crystal	symmetry	system	theory	remark	As 3d core-level shift relative to the perfect crystal [eV]
zinc-blende GaAs	F-43m	Zn on Ga's site next to a vacancy of As, charge 0, atom: As with 1 Zn at 2.38 Å and 3 Ga at 2.43 to 2.45 Å, 2.4 Å from the defect	PBEsol ΔSCF on r2SCAN geometries	such values missed their lab check; one k-point can split like atoms by about 0.3 eV	-0.21
cubic BAs	-	arsenic-on-boron antisite defect adjacent to a beryllium-for-boron substitution, charge -1, atom: As with 3 B at 2.05 to 2.06 Å and 1 Be at 2.13 Å, 2.1 Å from the defect	PBEsol ΔSCF on r2SCAN geometries	such values missed their lab check; one k-point can split like atoms by about 0.3 eV	-0.88